Computed values

- copper indium selenophosphate (CuInP2Se6) [P-31c]: HSE06+D3 E_form -0.30 eV/atom
- tantalum iridium antimonide (Ta9IrSb2) [I4/mmm]: r2SCAN+rVV10 E_form -0.04 eV/atom
- C1 Mg1 O3 Sc3 [Pm-3m]: DFT (r2SCAN) E_form -2.59 eV/atom
- silicon phosphide (SiP) [P-62c]: r2SCAN+rVV10 E_form -0.16 eV/atom [measured: SiP (Cmc21): formation enthalpy -62 kJ/mol (298 K, relative to white phosphorus)]
- MnPdO4 [Fdd2]: r2SCAN+U E_form -1.17 eV/atom
- MnPtRh2O6 [R3]: r2SCAN+U E_form -1.09 eV/atom
- Ir1 Se1 Te1 [Pnma]: DFT (r2SCAN) E_form -0.37 eV/atom
- ruthenium antimonide (RuSb3) [Im-3]: DFT (r2SCAN) E_form -0.15 eV/atom
- Ba1 F1 Ga1 O4 Sr2 [I4/mcm]: DFT (r2SCAN) E_form -3.05 eV/atom
- TiTaN2 [P63/mmc]: DFT (r2SCAN) E_form -1.58 eV/atom
- lead hafnium selenide (Pb2HfSe4) [Pbam]: r2SCAN+rVV10 E_form -1.00 eV/atom
- calcium hafnium zirconium nitride (CaHfZrN3) [P-3m1]: DFT (r2SCAN) E_form -1.85 eV/atom
- Mg-Hf-Zr compound Mg2HfZr2 [I4/mmm]: DFT (r2SCAN) E_form -0.03 eV/atom
- Hf7C5Cl4 [P-3m1]: DFT (r2SCAN) E_form -1.46 eV/atom
- Rh-Pt-Al compound RhPtAl2 [Fm-3m]: DFT (PBEsol) E_form -0.99 eV/atom
- titanium monoselenide (TiSe) [P63/mmc]: DFT (r2SCAN) E_form -1.26 eV/atom [measured: TiSe (phase not stated): formation enthalpy -222 kJ/mol (298.15 K, provisional value, uncertainty 42 kJ/mol, phase homogeneity range uncertain, calorimetry)]
- As2 Be1 Ge1 [Pmc21]: DFT (r2SCAN) E_form -0.23 eV/atom
- Na3W2O7 [Cmc21]: DFT (PBEsol) E_form -2.15 eV/atom
- Ag1 Br1 F3 H1 Sr3 [Pmmn]: DFT (r2SCAN) E_form -2.65 eV/atom
- Ge3 Li1 N4 [Aea2]: r2SCAN+rVV10 E_form -0.40 eV/atom
- titanium molybdenum carbide (TiMo2C3) [R-3m]: DFT (r2SCAN) E_form -0.43 eV/atom
- barium gallium germanide (Ba3Ga2Ge4) [P31m]: DFT (r2SCAN) E_form -0.62 eV/atom
- yttrium chromium molybdenum oxide (YCrMoO6) [P1]: DFT (r2SCAN) E_form -2.66 eV/atom
- ReOs3 [P63/mmc]: DFT (r2SCAN) E_form -0.09 eV/atom